formula	symmetry	method	result
CuPO4	No. 14	hybrid DFT (HSE06)	calculated band gap Eg 1.66 eV
Sc2PtIn8	P4/mmm	DFT (r2SCAN)	cell volume per atom 22.5 Å³ per atom
Ni14GeSb	No. 123	DFT (r2SCAN)	minimum Ni–Ni interatomic distance 2.43 Å; distance between the nearest nickel and germanium atoms 2.52 Å; distance between the nearest nickel and antimony atoms 2.52 Å
yttrium chromium selenide (Y3CrSe6)	No. 58	r2SCAN shifted to the HSE06 gap	calculated absorption onset energy minus bandgap 0.56 eV; photon energy at which the direct absorption coefficient reaches 10 μm⁻¹ 2.19 eV; α_direct at λ = 589 nm 8.7 per μm; theoretical maximum power conversion efficiency of a 0.5 μm thick solar cell from direct absorption 17.4 %